bare Co(0001), surface Co atom (bonded to 9 Co, and to O and C of the adsorbate; 0.1 Å above the adsorbate-free surface's top heavy atom; one of 2 alike) beside the adsorbed product of the step Ru(dmbd)(CO)3 → Ru(dmbd)(CO)2* + CO* (dmbd = 2,3-dimethylbutadiene), coverage 1.19 per nm² by r2SCAN ΔSCF on r2SCAN+rVV10 geometries (remark: its lab check passed, but had no case like this; the product may have lower forms; about the mean of a spin-split line) -> core-level Co 2p3/2 binding-energy shift (relative to the substrate's own line) -0.05 eV, initial-state part of the Co 2p3/2 shift (relative to the substrate's own line) -0.10 eV, final-state (screening) part of the Co 2p3/2 shift (relative to the substrate's own line) 0.05 eV
pristine CoSi2(111) terminated by a complete Si–Co–Si triple layer, Co atom (in C4CoO4; bonded to 4 C, and to Si of the surface; Co-C 1.76 to 1.83 Å, Co-surface Si 2.46 Å) of reacted Co2(CO)8 (split into 2 × C4CoO4 (on Co and Si)), coverage 0.91 × 10¹⁴ cm⁻² by PBEsol ΔSCF on r2SCAN+rVV10 geometries (remark: its lab check passed, but had no case like this; other products may be lower; less sure for a transition metal in a compound) -> core-level Co 2p3/2 binding-energy shift (relative to the substrate's own line) 1.64 eV
bare Ir(111) surface, Co atom (in C6H5CoO; bonded to 6 C, and to 3 Ir of the surface) of the adsorbed product of the step CoCp(CO)2 → Co(C5H5)(CO)* + CO*, coverage 0.98 × 10¹⁴ cm⁻² by r2SCAN ΔSCF on r2SCAN+rVV10 geometries (remark: not checked against measurements; the product may have lower forms; less sure for a transition metal in a compound) -> core-level Co 2p3/2 binding-energy shift (relative to Co bonded to 7 C in gaseous CoCp(CO)2, after adding the adsorbate-free surface's work function) -2.23 eV, initial-state part of the Co 2p3/2 shift (relative to Co bonded to 7 C in gaseous CoCp(CO)2, after adding the adsorbate-free surface's work function) 1.08 eV, final-state (screening) part of the Co 2p3/2 shift (relative to Co bonded to 7 C in gaseous CoCp(CO)2, after adding the adsorbate-free surface's work function) -3.31 eV